DFT results

| Compound | Space group | Case | Theory | Result |
|---|---|---|---|---|
| SeTeV | - | sheet, on the lattice of NbTeSe | LDA | density of states within about 0.2 eV of the Fermi level 0.622 states/eV per atom; spin polarisation near the Fermi level -32.64 %; largest spin moment on one atom 0.656 μB |
| InKS₂ | R3̄m | - | PBEsol | calculated band gap 2.0 eV |